Computed values

formula  space group  system  functional  remark  result
Hg10SSeTe8  P1, No. 1  bismuth dopant on a tellurium site (BiTe) (site 7 of 8), 1 in 16  PBEsol  doubtful: the moment doesn't fit the electron count, so bands are partly filled on this k-mesh  total magnetic moment per cell 0.555 μB; largest on-site spin moment 0.093 μB
AuLa2LiO2Se2  P-4m2, No. 115  neutral selenium on the gold site (SeAu), 32-atom cell  PBE0-1/3  -  total magnetic moment per cell 1 μB; largest on-site spin moment 0.270 μB
zircon-type ZrSiO4  -  rhodium dopant on a silicon site (RhSi), 1 in 6  LDA  -  total magnetic moment per cell 1 μB; largest on-site spin moment 0.589 μB
MgZn6O7 (magnesium zinc oxide)  R3m, No. 160  neutral zinc vacancy (VZn) (site 3 of 6), 42-atom cell  PBEsol+D3  doubtful: the moment doesn't fit the electron count, so bands are partly filled on this k-mesh  total magnetic moment per cell 1.87 μB; largest on-site spin moment 0.396 μB
In8BiAs9 (indium bismuth arsenide)  R3m, No. 160  far pair  r2SCAN  doubtful  total magnetic moment per cell 0.250 μB; largest on-site spin moment 0.023 μB; pair interaction energy (negative = attractive) -0.042 eV
B4P2AsSb  Pmm2, No. 25  neutral boron vacancy (VB) (next to 2 As and 2 P), 32-atom cell  PBEsol  doubtful: the moment doesn't fit the electron count, so bands are partly filled on this k-mesh  total magnetic moment per cell 1.736 μB; largest on-site spin moment 0.114 μB
Ga5Al3TeSe7  P3m1  Sb substituting for Se (site 4 of 7), 3.57% Sb  LDA  doubtful  total magnetic moment per cell 0.021 μB; largest on-site spin moment 0.002 μB
PdSr2TeO6  C2/m, No. 12  sodium dopant on a strontium site (NaSr), 1 in 6  r2SCAN  -  total magnetic moment per cell 1 μB; largest on-site spin moment 0.178 μB
V-Pt-Pd compound VPt6Pd  P4/mmm, No. 123  neutral vanadium on the palladium site, 32-atom cell  PBEsol  doubtful  total magnetic moment per cell 0.278 μB; largest on-site spin moment 0.218 μB
Yb-Co-In compound YbCoIn5  P4/mmm, No. 123  neutral cobalt self-interstitial (Co(i)), 28-atom cell  r2SCAN+rVV10  doubtful  total magnetic moment per cell 2.196 μB
Mg2MnSe3 (magnesium manganese selenide)  Cm, No. 8  neutral selenium vacancy (VSe) (next to 2 Mg and 2 Mn), 30-atom cell  r2SCAN  not the ground state  total magnetic moment per cell 25 μB; largest on-site spin moment 4.479 μB
Al2SnO5 (aluminum tin oxide)  Cmcm, No. 63  vanadium dopant on a tin site, 1 in 6  r2SCAN+rVV10  -  total magnetic moment per cell 1 μB; largest on-site spin moment 0.836 μB